DFT results

| Formula | Symmetry | System | Functional | Calculated band gap [eV] |
|---|---|---|---|---|
| orthorhombic Au2BaP4 | No. 70 | - | HSE06 | 0.68 |
| monoclinic PtSn2Se6 | No. 12 | - | vdW-DF-cx | 0.70 |
| trigonal LiCsTeCl6(11-20) surface | No. 149 | thickness t = 9.9 Å | HSE03 | 2.26 |
| Y2Ge3N4O3 | - | (100) film, about 8 Å thick (on the ordered crystal's own axes), with P for the outermost N | HSE03 | 0.57 |